First-principles data

- 4H-SiC, complex formed by a vanadium-for-silicon substitution and a carbon-on-silicon antisite defect, 4H polytype, charge 0, spin 1/2, on the quasi-cubic site of Si and the quasi-cubic site of Si, about C1 symmetry, nucleus: Si with 4 C at 1.86 to 1.89 Å, 3.13 Å from the atom with the most spin: HSE06 (remark: rough, as it's sensitive to the k-mesh; the isotropic part lacks core polarization) ²⁹Si isotropic hyperfine coupling constant -20.2 MHz, b(²⁹Si) (A∥ = a + 2b) -1.02 MHz